First-principles data

baddeleyite (zirconia), defect pair of Nb incorporated on the Zr sublattice and an O vacancy defect, charge 0, spin 1/2, on the O site with 4 Zr at a mean 2.21 Å, about C1 symmetry, nucleus: Zr with 6 O at 2.07 to 2.22 Å, 3.39 Å from the atom with the most spin by r²SCAN on HSE06 geometries (remark: not checked against measurements) -> CQ(⁹¹Zr) -42.8 MHz
HfZrO4 (HZO) in Pc, defect pair of F incorporated on the O sublattice and Ta incorporated on the Hf sublattice, polar orthorhombic phase, Hf and Zr in alternate (001) planes, charge -1, spin 1/2, on the O site with 2 Hf and 2 Zr at a mean 2.19 Å, about C1 symmetry, nucleus: Zr with 6 O at 1.99 to 2.29 Å and 1 F at 2.33 Å, 3.88 Å from the atom with the most spin by PBEsol on HSE06 geometries (remark: not checked against measurements; this charge is never the stable one) -> CQ(⁹¹Zr) 25.8 MHz